1. H atom in an interstitial position near the boundary between orthorhombic HfO2(100) and amorphous SiO2, 0.7 Å into the amorphous SiO2 from interface 1, bonded to 1 O at charge +1, bonded to 1 Si at charge -1: HSE06 hybrid DFT (remark: one site in one model; shallow levels aren't counted) lowest-energy charge state with the Fermi level at the valence-band maximum of orthorhombic HfO2 1 e, most stable charge state for E_F at the conduction band minimum of orthorhombic HfO2 -1 e